Ni3Pt13 (Amm2, no. 38) by BEEF-vdW -> DOS near EF (about ±0.4 eV) 1.433 states/eV per atom, electron spin polarization in an energy window around EF -26.78 %, largest on-site spin moment 0.853 μB
NiB (C2/c) by r2SCAN+SOC -> DOS near EF (about ±0.4 eV) 0.455 states/eV per atom
Mg6In2Ga (P-62m), Zn substituting for In, 1 in 6 by r²SCAN (remark: doubtful) -> DOS near EF (about ±0.4 eV) 0.290 states/eV per atom
LaAl (Cmcm), Ga substituting for Al (10-fold site), 1 in 16 by r²SCAN -> DOS near EF (about ±0.4 eV) 0.617 states/eV per atom
Fe2Y3Ge7 (P2/m, no. 10) by HISS -> DOS near EF (about ±0.4 eV) 0.410 states/eV per atom
Pd5Sr2P2 (P4/mmm, no. 123), neutral missing Sr atom (VSr) (16-fold site), supercell size: 36 atoms by BEEF-vdW -> DOS near EF (about ±0.4 eV) 0.430 states/eV per atom
Zr2HfSc (P4/mmm, no. 123), neutral antisite Sc on the Hf sublattice (ScHf), supercell size: 32 atoms by HSE -> DOS near EF (about ±0.4 eV) 1.050 states/eV per atom
Pd3Sr2Ge (R-3m, no. 166), neutral missing Ge atom (VGe), supercell size: 24 atoms by HSE -> DOS near EF (about ±0.4 eV) 0.300 states/eV per atom
LaCu6Si2 (P4/mmm) by r²SCAN -> DOS near EF (about ±0.4 eV) 0.352 states/eV per atom
Sc3Ru2Ir (P-3m1) by vdW-DF -> DOS near EF (about ±0.4 eV) 0.609 states/eV per atom
GaNi3Ca2Si4 (P-4m2, no. 115), Sc-for-Ca substitution (ScCa), substituted fraction x = 1/8 by HSE -> DOS near EF (about ±0.4 eV) 0.281 states/eV per atom
GaRhV6 (Pm-3, no. 200) by LDA -> DOS near EF (about ±0.4 eV) 1.148 states/eV per atom
Pd13Pt3 (Amm2, no. 38), neutral antisite Pt on the Pd sublattice (PtPd) (site 7 of 7), supercell size: 32 atoms by GGA-PBEsol -> DOS near EF (about ±0.4 eV) 1.648 states/eV per atom
Sc2AsSb (P4/mmm, no. 123), Se-for-As substitution (SeAs), substituted fraction x = 1/8 by LDA -> DOS near EF (about ±0.4 eV) 0.198 states/eV per atom
Pt2Se3Te (Pm, no. 6) by r2SCAN+D3(BJ)+SOC -> DOS near EF (about ±0.4 eV) 0.288 states/eV per atom
Ti8C4O3 (C2/m), S substituting for C (site 3 of 3), 1 in 8 by HSEsol -> DOS near EF (about ±0.4 eV) 0.346 states/eV per atom
HfPdCuGa (F-43m), Mo substituting for Hf, 1 in 8 by HISS -> DOS near EF (about ±0.4 eV) 0.207 states/eV per atom
α-MoB2, Se-for-B substitution (SeB), substituted fraction x = 1/16 by HSE -> DOS near EF (about ±0.4 eV) 0.396 states/eV per atom
Pt9NbZr2 (P4/mmm, no. 123), neutral antisite Nb on the Zr sublattice (NbZr), supercell size: 24 atoms by TASK -> DOS near EF (about ±0.4 eV) 0.722 states/eV per atom
Bi2Ag9Y (P-1, no. 2), neutral missing Bi atom (VBi), supercell size: 36 atoms by r²SCAN -> DOS near EF (about ±0.4 eV) 0.398 states/eV per atom
CuSbSnS4 (Imma, no. 74) by rev-vdW-DF2 -> DOS near EF (about ±0.4 eV) 0.256 states/eV per atom
InZn2Sc3 (P4/mmm, no. 123) by HSE -> DOS near EF (about ±0.4 eV) 0.491 states/eV per atom
Zn2Cu9Ge (P4/mmm, no. 123), neutral antisite Zn on the Ge sublattice (ZnGe), supercell size: 48 atoms by MS-B86bl -> DOS near EF (about ±0.4 eV) 0.301 states/eV per atom
OsRb2F6 (P-3m1, no. 164), neutral Cu interstitial defect (Cu_i), supercell size: 27 atoms by r²SCAN (remark: doubtful: the run may have ended in a false, metastable or unconverged electronic or spin state) -> DOS near EF (about ±0.4 eV) 0.334 states/eV per atom, electron spin polarization in an energy window around EF -98.18 %